formula  space group  system  method  remark  result
stepped V(110) surface with a single Nb adatom at a close-packed step  -  -  transition-state theory on RPBE with PBEsol's prefactor  the same calculation in r2SCAN+rVV10 missed its lab check on barriers; the prefactor is assumed, and may be tenfold off  rate per path of descending the step by exchange (25 °C) 9.2e+09 s⁻¹; rate per path of descending the step by exchange (100 °C) 2.7e+10 s⁻¹; rate per path of descending the step by exchange (250 °C) 9.2e+10 s⁻¹
TaN(001)/a-Al2O3/TaN(001) MIM structure  -  O atom (bonded to 4 Al at 1.87 to 2.10 Å; 5.4 Å into the amorphous Al2O3 from the electrode's outer plane) in a stack  LAK ΔSCF on r2SCAN geometries  atoms' shifts narrowly missed their lab check; one small model of the interface; the stack has a lower, rebuilt form; the shift's zero is unsure by a few tenths of an eV  core-level O 1s binding-energy shift (relative to the mean line 3 to 5.5 Å from the metal in the amorphous Al2O3) -0.06 eV
wurtzite GaN  P63mc  interstitial Rh, charge +2, spin 1/2, about Cs symmetry, nucleus: Ga with 4 N at 1.92 to 1.96 Å, 3.88 Å from the atom with the most spin  r2SCAN on HSE06 geometries  -  quadrupole coupling eQVzz/h of ⁶⁹Ga 11.7 MHz; net spin on the atom (in its Voronoi cell) 0.009 electrons
surface-fluorinated monoclinic HfO2(001) bearing 7.6 bridging fluorine atoms per square nanometer  -  F atom (bonded to 3 Hf of the surface) of reacted F2 (split into 2 × F (on Hf)), coverage 0.95 per nm²  r2SCAN ΔSCF on r2SCAN+rVV10 geometries  its lab check passed, but had no case like this; one of several forms of this termination; the surface is metastable, as it has a lower form; other products may be lower  core-level F 1s binding energy (from the vacuum level of the adsorbate-free surface, calibrated to one measured line) 691.54 eV
boron substituting for silicon with added hydrogen close to the interface between HfO2 and Si(001)  -  3.1 Å into the Si from interface 1, the upper (001) face of Si against HfO2  r²SCAN  one site in one model; the passivant doesn't stay bonded at the defect; its depth differs with its charge; not checked against measurements  binding energy (positive if bound) relative to interstitial H 7.9 Å into the Si (Fermi level at the VBM of Si) 1.20 eV; binding energy (positive if bound) relative to interstitial H 7.9 Å into the Si (Fermi level at mid-gap of Si) 1.20 eV; binding energy (positive if bound) relative to interstitial H 7.9 Å into the Si (Fermi level at the CBM of Si) 0.82 eV
GaP  -  N-O pair (N_P–O_P), charge +1, Cs symmetry, local vibrational mode: the 6th highest of 6, in a phonon gap  r²SCAN  its lab check passed, but had no case like this  isotope shift of the harmonic wavenumber (¹⁸O in place of ¹⁶O at the defect's O) -9.6 cm-1
N-on-O substitutional defect near the amorphous HfO2/amorphous InGaZn4O7 heterointerface  -  0.7 Å into the amorphous HfO2 from interface 2, at a site bonded to 3 Hf  HISS  one site in one model; a metastable level in HSE06; the same calculation in HSE06 missed its lab check  transition level above valence band of amorphous InGaZn4O7 (0/-1) 2.78 eV
MoN  Pnma  Pt on Mo's site  r²SCAN  not checked against measurements; the perfect host can distort, which makes this less sure  solution energy (against bulk Pt and bulk Mo) 4.01 eV
Ta  Im-3m  Sc at a substitutional site  optB86b-vdW on r2SCAN geometries  not checked against measurements  solution energy (against bulk Sc) 0.83 eV
Sc at the Σ13 symmetric tilt grain boundary of bcc Mo with boundary plane (431) and tilt axis [-111]  -  one solute atom per 1.01 nm²  RPBE  the same calculation in r2SCAN missed its lab check  segregation energy from a substitutional site in bulk Mo (negative if bound) (most stable site) -0.69 eV
elementary step H2_ads → 2 H_ads at the Al-terminated NiAl(100) surface  -  -  RPBE//rev-vdW-DF2  -  activation barrier from the adsorbed reactant 0.32 eV; energy of the transition state relative to the gas-phase reactant 0.32 eV
a-Ga-Zn-O (cation ratio Ga:Zn = 5:1)  -  Ga atom (bonded to 4 O; 3.75 Å from the defect) at interstitial H (charge -1; as a hydroxyl; nearest metals Ga at 2.3 Å, Zn at 2.4 Å, Ga at 2.6 Å, Ga at 3.1 Å and Zn at 3.2 Å)  r²SCAN  such values missed their lab check; a learned potential made the glass; metals trap two of the electrons  quadrupole coupling C_Q of ⁷¹Ga -17.4 MHz; field-gradient asymmetry η 0.53
uncoated W2N(001) in the tetragonal β-Mo2N structure type  -  ordered monolayer of the thiol C10H5F17S (R-SH → RS* + ½ H2, R = 1H,1H,2H,2H-perfluorodecyl)  optB88-vdW on rev-vdW-DF2 geometries  this kind of calculation missed its lab check  packing density with the lowest energy per molecule (out of 2.18, 2.73 and 3.64) 3.64 molecules/nm²
Si-H bond cleavage in Si(OSiH3)2(SiH3)-H (cluster model of Si native oxide) by aqueous NH2O⁻  -  3 further explicit waters, etchant at 1 mol/L, associative path  ωB97M-V/C-PCM//B3LYP-D4  this method missed its lab check; the change with temperature is unreliable  log10 of the Eyring rate per bond in s⁻¹ (80 °C, 1 mol/L of etchant) 5.1
amorphous SiO2 with 4.1 F atoms/nm²  -  Si atom (bonded to 3 O and C) of intact adsorbed (3-aminopropyl)triethoxysilane, coverage 0.69 per nm²  PBEsol ΔSCF on r2SCAN+rVV10 geometries  not checked against measurements; one small patch, and a learned potential made the glass; the surface is metastable, as it has a lower form  core-level Si 2p3/2 binding-energy shift (relative to Si bonded to 3 O and C in gaseous APTES) 0.66 eV
θ-Al2O3  -  N-N pair (N_O–N_O), charge +1, spin 1/2, on the O site with 3 Al at a mean 1.79 Å and the O site with 3 Al at a mean 1.79 Å, about C2h symmetry, nucleus: N with 1 N at 1.39 Å and 3 Al at 1.99 to 2.04 Å, part of the defect and with the most spin, mean of 2 alike  r2SCAN on HSE06 geometries  this charge is never the stable one  quadrupole coupling eQVzz/h of ¹⁴N -4.64 MHz; net spin on the atom (in its Voronoi cell) 0.386 electrons